DFT results

gaseous Si(NHEt)(NMe2)3 by PBE0-D3(BJ) => smallest Si-N interatomic distance, central atom to ligand 1.716 angstrom, r_max(Si–N), central atom to ligand 1.720 angstrom, q(Si) of the central atom, IAO 1.49 e, q_Bader(Si), central atom 3.16 e
gaseous Si(NHiPr)(NMe2)3 by PBE0-D3(BJ) => smallest Si-N interatomic distance, central atom to ligand 1.715 angstrom, r_max(Si–N), central atom to ligand 1.720 angstrom, q(Si) of the central atom, IAO 1.49 e, q_Bader(Si), central atom 3.16 e
gaseous Si(NMe2)3(NC4H8), NC4H8: pyrrolidino by PBE0-D3(BJ) => smallest Si-N interatomic distance, central atom to ligand 1.714 angstrom, r_max(Si–N), central atom to ligand 1.719 angstrom, q(Si) of the central atom, IAO 1.49 e, q_Bader(Si), central atom 3.16 e
gaseous Si(NH2)(NMe2)2⁺, singlet, cation of: amidobis(dimethylamido)silicon by ωB97X-D3(BJ) => shortest distance from the central silicon atom to a ligand nitrogen atom 1.650 angstrom, longest center-to-ligand Si–N distance 1.656 angstrom, smallest angle subtended at silicon by two bonded nitrogen atoms 119 °, largest nitrogen–silicon–nitrogen bond angle 122 °